Computed values

| crystal | system | method | remark | net growth per cycle of aluminum at a deposition temperature of 300 °C [atoms/nm²] |
|---|---|---|---|---|
| Ni(acac)2/purge/AlCl3/purge/H2/purge sequence for thermal ALD of NiAl on Al/Ni-terminated NiAl(110) | doses: 10 Pa for 2 s then 100 Pa for 10 s then 100 Pa for 10 s, with 5 s purges, acac: acetylacetonate | a mean-field microkinetic model on optB88-vdW//rev-vdW-DF2 (worse than guessing on published processes) | this model missed its lab check; the model has no sink for the precursor's carbon, so any that stays limits growth; saturation is unsure, as dense layers rebuild the surface; no growth of NiAl, with solid Al2O3 favoured; that may be false, as this functional puts deposition too far uphill | 0.00 |